Computed values

Compound & Space group & Functional & Remark & Magnetic moment [μ_B/atom] \\
\hline
chalcopyrite AgAlSe2 & - & r²SCAN+rVV10 & - & 0.00 \\
CdGaSSb & Pmn21 & r2SCAN & - & 0.00 \\
BiFNb2O6 & Imma & r2SCAN & - & 0.00 \\
Cs2VAs2 & Ibam & r²SCAN+rVV10 & the magnetic order is undecided & 0.00 \\
cristobalite O2Si & P41212 & r²SCAN+rVV10 & - & 0.00 \\
Ca4Se3Te & R3m & r²SCAN+rVV10 & - & 0.00 \\
O9P2Te2 & Cc & r²SCAN+rVV10 & - & 0.00 \\
CuKTb2Te4 & Cmcm & r2SCAN & 4f moments left out & 0.00 \\